Formula, Symmetry, System, Functional, Nearest-neighbor F-Zn distance (charge state +1) [Å]
Zn4SeS3, P-43m, "interstitial F, an ordered alloy", DFT-r2SCAN, 1.99